DFT-r2SCAN predicts that Ga-doped wurtzite AlN with Ga on 50% of cation sites (stress-free, one quasi-random Al24Ga24N48 cell) (remark: the same calculation in r2SCAN+rVV10 missed its lab check) has an ε_xx^∞ (x ⊥ c) of 4.72 and a high-frequency relative permittivity ε_∞ along c of 4.89.
r²SCAN+rVV10 predicts that wurtzite AlN with 2.08% Zn on the cation sublattice and 2.08% O on the anion sublattice (stress-free, one quasi-random Al47ZnN47O cell) (remark: this method missed its lab check) has an ε_xx^∞ (x ⊥ c) of 4.19 and a high-frequency relative permittivity ε_∞ along c of 4.38.
DFT-HSE06 gives Mg/Zr co-substituted wurtzite-type AlN with cation fractions x_Mg = 12.5% and x_Zr = 12.5% and the dopants successively filling adjacent cation planes normal to [0001] (stress-free, Al36Mg6Zr6N48 cell) (remark: the same calculation in r2SCAN+rVV10 missed its lab check) an ε_xx^∞ (x ⊥ c) of 4.66 and a high-frequency relative permittivity ε_∞ along c of 4.68.
DFT-HSE06 predicts that wurtzite Al0.75Sc0.25N with Ge on 12.5% of the cation sites and compensating vacancies on 4.17% of the cation sites (stress-free, one quasi-random Al28Sc12Ge6N48 cell) (remark: the same calculation in r2SCAN+rVV10 missed its lab check) has an ε_xx^∞ (x ⊥ c) of 4.71 and a high-frequency relative permittivity ε_∞ along c of 4.89.